DFT results

H-terminated Si(110), reaction Si3H8(g) + H* → Si2H5* + SiH4(g) (exchange with a surface group; the molecule's Si atom gives one of its own H atoms to the leaving group, and takes the surface's) at a surface Si atom, periodic surface cell, 1.25 nm² by r2SCAN+rVV10 → Si-Si distance at the transition state (a bond that the reaction forms) 3.19 Å, Si-H distance at the transition state (a bond that the reaction forms, shorter of two) 1.57 Å, Si-H distance at the transition state (a bond that the reaction forms, longer of two) 2.15 Å, Si-Si distance at the transition state (a bond that the reaction breaks) 2.91 Å, Si-H distance at the transition state (a bond that the reaction breaks, shorter of two) 1.53 Å, Si-H distance at the transition state (a bond that the reaction breaks, longer of two) 1.75 Å